Simulation summary

compound; space group; system; method; remark; phonon frequency at 50% cumulative lattice thermal conductivity [THz]; phonon mean free path at 50% cumulative thermal conductivity [nm]
4H-silicon carbide; P6₃mc; Znᵢ, 4H polytype, neutral charge state, 1e20 cm^-3, 300 K, within the RTA; HSE06 (partly with r2SCAN force constants) + T-matrix and Boltzmann transport; "the same calculation in r2SCAN missed its lab check; from a small supercell, whose images affect the defect strongly"; 2.4; 840
zinc-blende ZnSe; F-43m; As on Se's site, charge -1, no free-carrier scattering, 1e20 defects/cm³, 300 K, relaxation-time approximation; PBEsol (partly with r2SCAN force constants) + T-matrix and Boltzmann transport; "the same calculation in r2SCAN missed its lab check on dopants that give free carriers; the defect's scattering is probably a little low; the change in the bonds probably reaches beyond the atoms calculated"; 1.2; 190
cassiterite (tin dioxide); -; Cr_Sn, neutral defect with 2 unpaired electrons, concentration 1 × 10²⁰ cm⁻³, T = 300 K, RTA; r2SCAN + T-matrix and Boltzmann transport; "this method missed its lab check; leaves out scattering by the defect's spin or reorientation"; 2.7; 81
wurtzite GaN; P63mc; interstitial Ni, neutral, 1e20 defects/cm³, 300 K, relaxation-time approximation; PBEsol (partly with r2SCAN force constants) + T-matrix and Boltzmann transport; "the same calculation in r2SCAN missed its lab check; rough, as an atom is too loosely held to be harmonic"; 3.7; 110